DFT results

Within PET-MAD-S 1.6 (machine-learned potential), LiZrIrGe in F$\bar{4}$3m is found to have an atomic volume of 15.5 Å³/atom.
Within r²SCAN, Ag2Au3Sn in P1 is found to have a calculated band gap of 0.00 eV.
Within GGA-PBEsol, KSnBr$_{3}$ in R3c (remark: doubtful) is found to have a low-frequency dielectric constant of 45.0.
ordered Zn$_{0.2}$Cd$_{0.8}$S$_{0.4}$Te$_{0.6}$ in R3m was studied in HSE, where its calculated lowest direct band-gap energy E$_{dir}$ equals 0.939 eV.